Calculated properties

DFT-r2SCAN gives Ga2TeSe2 (I4_1md) a r2SCAN high-frequency relative permittivity of 6.43.

r2SCAN+U+rVV10 predicts that Cu2CoSbO5 (Cmmm) has a maximum atomic magnetic moment μ_max of 1.60 Bohr magnetons, a magnetization of 0.00 T, an absolute value of the spin polarization at E_F of 0.00 % and an energy of the lowest non-ferromagnetic order relative to the ferromagnetic state of -21 meV per magnetic atom.

DFT-r2SCAN predicts that SrFe4Si2P2 (P4/nmm) has a crystal density of 5.56 g/cm^3, a formation energy with respect to competing phases of 19 meV/atom, a cohesive energy (E_coh) of 4.60 eV per atom and a DOS(E_F) of 0.17 per eV per atom.

r2SCAN+rVV10 gives LaBi3O6 (Ia-3) a calculated bandgap energy of 3.05 eV.

DFT-r2SCAN predicts that Ag2PtHfO5 (P2_1/m) has a cell volume per atom of 13.7 Å³ per atom.

PBEsol+DMFT at 600 K with a fixed double counting predicts that LaCoNi4 (P6/mmm) (double counting: fixed, kelvin: 600) has a DMFT magnetic-ion character of the band-edge states (lesser of the two edge values, 0 if there is no gap or a broad band defines it) of 0.00 %.

DFT-r2SCAN gives a (1-12)-oriented LiAgSn2F10·2H2O surface (P1) a surface energy of 0.26 J/m^2.

DFT-r2SCAN predicts that SrGaSn5 (R-3m) has a cell volume per atom of 32.9 Å³ per atom.

the learned potential PET-MAD, at its own relaxed structure and not DFT's predicts that Al2TeS4 (C2/m) has a MLIP-relaxed volume of 24.56 Å³ per atom, a formation energy ΔE_f with structures relaxed and evaluated by a machine-learned interatomic potential of -0.837 eV per atom and an energy relative to competing phases from a machine-learning potential at its own optimized geometries of 52 meV/atom.

DFT-r2SCAN predicts that YCo2Cu3 (Pmma) has a crystal density of 7.69 g/cm^3, a cohesive energy (E_coh) of 4.21 eV per atom and a DOS(E_F) of 0.599 per eV per atom.

r2SCAN+rVV10 gives BeAl2Sn2N4 (P2_1) a cell volume per atom of 12.8 Å³ per atom.

r2SCAN+rVV10 gives NiIn2Sb3 (Amm2) a net magnetic moment μ of 0.00 μ_B/atom.